Simulation summary

When GdZnTl (P63/mmc) (+1.6% biaxial strain in the (0001) plane, other dimensions held) is calculated with DFT (PBEsol), the largest atomic spin magnetic moment is 6.886 Bohr magnetons and the mean in-plane stress (negative in compression) is 2.653 GPa.
We ran SevenNet-l3i5 (machine-learned potential) on trigonal La₅AlO₉ (P3m1, no. 156) and found that its ΔE_f is -3.15 eV atom⁻¹.